ScGeH3CO3 (R-3) | r²SCAN+D4 | net magnetic moment μ: 0.0 μB/atom